Within r2SCAN+D3(BJ), ordered TiSnS2.5Se1.5 (space group Pm, #6) is found to have an average distance from Ti to its 6 nearest neighbors of 2.500 Å.